Task: estimate the DFT-PBEsol result for orthorhombic Co3Ni3Cu2 [Pmm2] ((1+1) SL).
Answer: mean distance from Co to its 12 nearest neighbours 2.465 Å

Q: What does PET-OMat-S (machine-learned potential) give for hexagonal CrCoSi [P6_3/mmc]?
A: The bulk modulus is 192 GPa.